Calculated properties

compound & system & functional & remark & result \\
\hline
Al(CH3)3(ads) on Al-precovered Mo(110) with an Al areal density of 14.3 × 10^14 cm⁻² & surface cell area 1.12 nm² & rev-vdW-DF2 & this method missed its lab check on clean surfaces; an adsorbed state may be short-lived & adsorption energy E_ads (negative = bound) -0.65 eV; change in adsorption energy relative to the clean surface (positive = weaker binding) 1.21 eV \\
ZnEt2 adsorbed on GaAs(100)-(2×2), ending in As dimers with one H each & molecularly adsorbed at 0.78 per nm² & HSE06-D3//r²SCAN+rVV10 & not checked against measurements & adsorption energy (negative if bound) -0.88 eV \\
CH2CHCHCO adsorbed on Al/Ru-terminated RuAl(110) & - & r²SCAN+rVV10//rev-vdW-DF2 & the same calculation in rev-vdW-DF2 missed its lab check; the slab's lower magnetic state isn't used & adsorption energy E_ads (negative = bound) -3.21 eV; formation energy relative to CH4(g), H2O(g) and H2(g) 3.96 eV \\
SiMe3(NMe2) adsorbed on GaN(10-10), with one F on each top Ga and one H on each top N & coverage 1.01 per nm², intact & rev-vdW-DF2//r²SCAN+rVV10 & not checked against measurements & adsorption energy (negative if bound) -0.57 eV \\